triclinic Ta2NbW3C5 (P1) by revPBE (remark: doubtful: it includes the strain energy of another functional's geometry) => formation energy -0.28 eV per atom
orthorhombic Ti2VMoSi8 (C222) by PET-OMat-S (machine-learned potential) => transverse speed of sound in a polycrystal 5.107 km/s, elastic Debye temperature 702.7 K